DFT results

formula; case; method; remark; Cl Bader charge (ground state) [e]; Bader charge on Cl in the core-hole state, including the charge of the hole [e]; Bader electrons gained by the adsorbate upon core-hole creation (overestimates the charge transfer); spread of the Cl 2p3/2 initial-state shifts across like atoms (highest minus lowest) [eV]
α-cristobalite SiO2(101) slab with single (Q3) silanols at a coverage of 4.9 nm⁻²; "Cl atom (in Cl3HMo; bonded to Mo; accepting 2 H bonds from O; one of 3 alike) of the adsorbed product of the step O-MoCl4* + AlHMe2 → O-MoHCl3* + AlMe2Cl (earlier: MoCl5 binds at O-H and loses Cl as HCl), adsorbed at an areal density of 0.61/nm²"; r2SCAN on r2SCAN+rVV10 geometries; the product may have lower forms; -0.53; 0.08; 0.18; 0.06